Calculated properties

compound & space group & case & functional & substitution energy [eV] \\
\hline
La3AgSnS7 & P63, no. 173 & bromine-for-sulfur substitution (site 3 of 3), 1 of 28 replaced & DFT (PBEsol) & 0.89 \\